Calculated properties

Within PBEsol, Zn2Si2P3Bi in C2, #5 is found to have an energy of formation of -0.1 eV/atom.
Sc3CoAg2 in Cmmm was studied in r²SCAN+rVV10, where its energy of formation equals -0.2 eV/atom.
In2B2PAsSb2 in Amm2, #38 was studied in r2SCAN, where its energy of formation equals 0.2 eV/atom.
Within HSE06, La2Si2O7 in C2/m, #12 (remark: doubtful: it includes the strain energy of another functional's geometry) is found to have an energy of formation of -3.4 eV/atom.
TaNbNi in P4/nmm, #129 was studied in SevenNet-l3i5 (machine-learned potential), where its energy of formation equals -0.2 eV/atom.
Within rev-vdW-DF2, Bi2S2ICl in P3m1 is found to have an energy of formation of -0.7 eV/atom.
Within BEEF-vdW, Ti5Ni6Cu in Immm (remark: doubtful: it includes the strain energy of another functional's geometry) is found to have an energy of formation of -0.3 eV/atom.
C22H12Se4 in P-1, #2 was studied in PBEsol+D3(BJ) (remark: doubtful: it includes the strain energy of another functional's geometry), where its energy of formation equals 0.1 eV/atom.
Within AM05, Sr2CdPBi in Cmc2_1, #36 (remark: doubtful: it includes the strain energy of another functional's geometry) is found to have an energy of formation of -0.8 eV/atom.
Within PBEsol, rutile TiO2 in P4_2/mnm, #136 is found to have an energy of formation of -3.1 eV/atom. Experimentally, TiO2 (P42/mnm) has a formation enthalpy of -944.75 kJ/mol (rutile, 298.15 K, oxygen combustion calorimetry).
Ba2Cd4InSi3 in P-4m2 was studied in AM05, where its energy of formation equals -0.3 eV/atom.
Within PBEsol, VCrMo2C2N2 in P-3m1, #164 is found to have an energy of formation of -0.5 eV/atom.
V2MoIr9 in P4/mmm, #123 was studied in r2SCAN, where its energy of formation equals -0.5 eV/atom.
Ta2AuNiCu2In2 in P-4m2, #115 was studied in SevenNet-l3i5 (machine-learned potential) (remark: doubtful: it relaxed to a cell whose proportions differ from the given one's by over 8%), where its energy of formation equals 0.0 eV/atom.
Within r²SCAN+rVV10, BaZrGeO5 in C2/c, #15 (remark: doubtful: it includes the strain energy of another functional's geometry) is found to have an energy of formation of -3.0 eV/atom.
Within r2SCAN, ScIrTiSi2 in C2/m, #12 is found to have an energy of formation of -1.0 eV/atom.